- Al2 Ba1 Cu5 (Immm): DFT-r2SCAN worst-axis ρ0λ 19.3 ×10⁻¹⁶ Ω m²
- Y4SiS3 (I4/mmm): DFT-r2SCAN worst-axis ρ0λ 23.5 ×10⁻¹⁶ Ω m²